## SrHI2 (C2/m)
r2SCAN+rVV10 shifted to the HSE06 gap results
energy at which direct absorption first reaches 1 per micrometre: 5.39 eV
theoretical excess of the optical onset over the energy gap: 0.55 eV
energy at which direct absorption first reaches 10 per micrometre: 5.63 eV
α at 589 nm (direct transitions only): 0.00 per μm
ideal solar cell efficiency for a 0.5 μm thick absorber with direct absorption only: 0.0 %

## CsRa2Nb3O10 (P4/mmm)
r2SCAN shifted to the HSE06 gap results
energy at which direct absorption first reaches 1 per micrometre: 3.77 eV
theoretical excess of the optical onset over the energy gap: 0.90 eV
energy at which direct absorption first reaches 10 per micrometre: 4.16 eV
α at 589 nm (direct transitions only): 0.00 per μm
ideal solar cell efficiency for a 0.5 μm thick absorber with direct absorption only: 0.6 %

## ReAgKCl6 (P-31c)
r2SCAN+rVV10 shifted to the HSE06 gap results
energy at which direct absorption first reaches 1 per micrometre: 2.96 eV
theoretical excess of the optical onset over the energy gap: 0.09 eV
energy at which direct absorption first reaches 10 per micrometre: 3.14 eV
α at 589 nm (direct transitions only): 0.00 per μm
ideal solar cell efficiency for a 0.5 μm thick absorber with direct absorption only: 4.7 %

## Na2SnF6 (P42/mnm)
r2SCAN shifted to the HSE06 gap results
energy at which direct absorption first reaches 1 per micrometre: 8.03 eV
theoretical excess of the optical onset over the energy gap: 0.36 eV
energy at which direct absorption first reaches 10 per micrometre: 8.43 eV
α at 589 nm (direct transitions only): 0.00 per μm
ideal solar cell efficiency for a 0.5 μm thick absorber with direct absorption only: 0.0 %

## YMnTeO6 (C2/c)
r2SCAN+U shifted to the HSE06 gap results
energy at which direct absorption first reaches 1 per micrometre: 3.22 eV
theoretical excess of the optical onset over the energy gap: 0.03 eV
energy at which direct absorption first reaches 10 per micrometre: 4.66 eV
α at 589 nm (direct transitions only): 0.00 per μm
ideal solar cell efficiency for a 0.5 μm thick absorber with direct absorption only: 1.0 %

## NiCeNaF6 (P-31c)
r2SCAN+U shifted to the HSE06 gap results
energy at which direct absorption first reaches 1 per micrometre: 6.22 eV
theoretical excess of the optical onset over the energy gap: 1.82 eV
energy at which direct absorption first reaches 10 per micrometre: 6.71 eV
α at 589 nm (direct transitions only): 0.00 per μm
ideal solar cell efficiency for a 0.5 μm thick absorber with direct absorption only: 0.0 %

## YLaH2I4 (P-6m2)
r2SCAN+rVV10 shifted to the HSE06 gap results
energy at which direct absorption first reaches 1 per micrometre: 3.84 eV
theoretical excess of the optical onset over the energy gap: 0.25 eV
energy at which direct absorption first reaches 10 per micrometre: 4.33 eV
α at 589 nm (direct transitions only): 0.00 per μm
ideal solar cell efficiency for a 0.5 μm thick absorber with direct absorption only: 0.3 %

## PbBaSi2O6 (Cmcm)
r2SCAN shifted to the HSE06 gap with spin–orbit coupling results
energy at which direct absorption first reaches 1 per micrometre: 5.42 eV
theoretical excess of the optical onset over the energy gap: 0.49 eV
energy at which direct absorption first reaches 10 per micrometre: 5.59 eV
α at 589 nm (direct transitions only): 0.00 per μm
ideal solar cell efficiency for a 0.5 μm thick absorber with direct absorption only: 0.0 %

## C14H18Cl3NO2S (P2_1)
r2SCAN+rVV10 shifted to the HSE06 gap results
energy at which direct absorption first reaches 1 per micrometre: 4.97 eV
theoretical excess of the optical onset over the energy gap: 0.14 eV
energy at which direct absorption first reaches 10 per micrometre: 5.42 eV
α at 589 nm (direct transitions only): 0.00 per μm
ideal solar cell efficiency for a 0.5 μm thick absorber with direct absorption only: 0.0 %

## Cd4OF6 (P4_2/nmc)
r2SCAN shifted to the HSE06 gap results
energy at which direct absorption first reaches 1 per micrometre: 3.78 eV
theoretical excess of the optical onset over the energy gap: 0.08 eV
energy at which direct absorption first reaches 10 per micrometre: 5.55 eV
α at 589 nm (direct transitions only): 0.00 per μm
ideal solar cell efficiency for a 0.5 μm thick absorber with direct absorption only: 0.3 %

## InCuCsCl6 (C2)
r2SCAN+rVV10 shifted to the HSE06 gap results
energy at which direct absorption first reaches 1 per micrometre: 3.18 eV
theoretical excess of the optical onset over the energy gap: 0.25 eV
energy at which direct absorption first reaches 10 per micrometre: 4.08 eV
α at 589 nm (direct transitions only): 0.00 per μm
ideal solar cell efficiency for a 0.5 μm thick absorber with direct absorption only: 1.0 %

## UKRb2Cl6 (C2/m)
r2SCAN+U shifted to the HSE06 gap results
energy at which direct absorption first reaches 1 per micrometre: 3.18 eV
theoretical excess of the optical onset over the energy gap: 0.35 eV
energy at which direct absorption first reaches 10 per micrometre: 3.37 eV
α at 589 nm (direct transitions only): 0.00 per μm
ideal solar cell efficiency for a 0.5 μm thick absorber with direct absorption only: 2.3 %

## Rb2KInF6 (I4/m)
r2SCAN shifted to the HSE06 gap results
energy at which direct absorption first reaches 1 per micrometre: 7.97 eV
theoretical excess of the optical onset over the energy gap: 0.34 eV
energy at which direct absorption first reaches 10 per micrometre: 8.40 eV
α at 589 nm (direct transitions only): 0.00 per μm
ideal solar cell efficiency for a 0.5 μm thick absorber with direct absorption only: 0.0 %

## Sn2ClF3 (P2_1/m)
r2SCAN+rVV10 shifted to the HSE06 gap results
energy at which direct absorption first reaches 1 per micrometre: 4.12 eV
theoretical excess of the optical onset over the energy gap: 0.16 eV
energy at which direct absorption first reaches 10 per micrometre: 4.52 eV
α at 589 nm (direct transitions only): 0.00 per μm
ideal solar cell efficiency for a 0.5 μm thick absorber with direct absorption only: 0.0 %

## NaAuI4O12 (P1)
r2SCAN shifted to the HSE06 gap results
energy at which direct absorption first reaches 1 per micrometre: 3.64 eV
theoretical excess of the optical onset over the energy gap: 0.04 eV
energy at which direct absorption first reaches 10 per micrometre: 3.83 eV
α at 589 nm (direct transitions only): 0.00 per μm
ideal solar cell efficiency for a 0.5 μm thick absorber with direct absorption only: 0.7 %

## NbMnZn2O6 (P1)
r2SCAN+U shifted to the HSE06 gap results
energy at which direct absorption first reaches 1 per micrometre: 2.92 eV
theoretical excess of the optical onset over the energy gap: 0.29 eV
energy at which direct absorption first reaches 10 per micrometre: 3.96 eV
α at 589 nm (direct transitions only): 0.00 per μm
ideal solar cell efficiency for a 0.5 μm thick absorber with direct absorption only: 4.5 %